Calculations on GeLi2Pt (space group F-43m) (pair: Ge Pt) with a learned potential yield a MLIP-predicted minimum pair-swap energy ΔE_swap of 1.36 eV and a MLIP energy difference (most favourable other ordered configuration in a small cell minus this one) of 36 meV atom⁻¹. Calculations on C2HfSc (space group R-3m) (pair: Hf Sc) with a learned potential yield a MLIP-predicted minimum pair-swap energy ΔE_swap of 0.08 eV and a MLIP energy difference (most favourable other ordered configuration in a small cell minus this one) of -1 meV atom⁻¹. Calculations on SrPd3In2 (space group P6mm) (pair: In Pd) with a learned potential yield a MLIP-predicted minimum pair-swap energy ΔE_swap of 1.40 eV and a MLIP energy difference (most favourable other ordered configuration in a small cell minus this one) of 70 meV atom⁻¹.